Calculations on tetragonal intermetallic Mn2Fe2PdNi3 (space group P4mm) (-1.5% [001] uniaxial strain) with PBEsol yield a mean transverse strain ε_trans of 0.685 %.

Calculations on SrAgAs (space group P63/mmc) (+1.2% uniaxial strain along [1-100]) with LDA yield a mean transverse strain ε_trans of -0.369 %.